r²SCAN run on Tc7OsN4 (No. 160), (0001) surface plane finished: surface energy = 1.2 J/m2
r²SCAN run on GaCuGeSiAs2P2 (No. 1), (10-1) surface plane (remark: may be polar) finished: surface energy = 1.0 J/m2
r²SCAN+U run on double perovskite MnNiTl2O6, (100) surface plane finished: surface energy = 1.3 J/m2
r²SCAN+rVV10 run on HgAg2GeTe4 (No. 82), (123) surface plane (remark: may be polar) finished: surface energy = 0.4 J/m2
r²SCAN run on B3O2F5 (P21/c), (001) surface, another cut finished: surface energy = 0.0 J/m2
r²SCAN+U run on WHg3O4 (No. 15), (010) surface plane finished: surface energy = 0.2 J/m2
r²SCAN run on Zn2AuLi (No. 225), (110) surface plane finished: surface energy = 1.0 J/m2
r²SCAN run on ZnCd2Mg4Li14Si7Te28 (No. 8), (001) surface plane (remark: may be polar) finished: surface energy = 0.2 J/m2
GGA-PBEsol run on CrTaGe (No. 189), (20-21) surface plane, spin-paired calculation finished: surface energy = 2.5 J/m2
r²SCAN run on sinoite (disilicon dinitride oxide), (100) surface plane finished: surface energy = 2.7 J/m2
r²SCAN run on HgGe5Si2SbAs (No. 156), (11-20) surface plane finished: surface energy = 0.9 J/m2
r²SCAN+rVV10 run on Ge2SbTe2 (R3m), (10-17) surface finished: surface energy = 0.5 J/m2
r²SCAN+rVV10 run on Ta3Al2CoSr6O18 (No. 71), (132) surface plane, spin-paired calculation finished: surface energy = 1.9 J/m2
r²SCAN run on ScCa2Sr6O9 (No. 162), (10-11) surface plane finished: surface energy = 0.7 J/m2
r²SCAN run on GaSiPN4 (No. 24), (211) surface plane (remark: may be polar) finished: surface energy = 2.5 J/m2
r²SCAN+rVV10 run on Sn2ThN (No. 129), (102) surface plane finished: surface energy = 0.9 J/m2